compound & symmetry & theory & average volume per atom [Å^3/atom] \\
\hline
MgHg3S3Se & R3m & DFT (PBEsol) & 25 \\